First-principles data

Formula & Space group & Functional & Result \\
\hline
Ba2Lu(BO3)2Cl & P21/m, no. 11 & r2SCAN & average Bader charge of Ba 1.62 e; average Bader charge of Lu 2.28 e; average Bader charge of B 2.40 e; average Bader charge of O -1.58 e; average Bader charge of Cl -0.83 e \\
La2Pd4GeAs3 & P-4m2, no. 115 & r2SCAN & per-atom electron population of the occupied La(5d) states 2.1; E_F-referenced center of mass of the occupied La 5d partial DOS -2.67 eV; per-atom electron population of the occupied La(4f) states 0.2; E_F-referenced center of mass of the occupied La 4f partial DOS -1.89 eV; per-atom electron population of the occupied Pd(4d) states 9.2; E_F-referenced center of mass of the occupied Pd 4d partial DOS -3.53 eV \\
Cs2LiV3F12 & R-3 & HSE06 & computed minimum direct band gap 3.32 eV \\
Ti6BP2 & P-62m, no. 189 & r2SCAN & DOS(E_F) 0.29 per eV per atom \\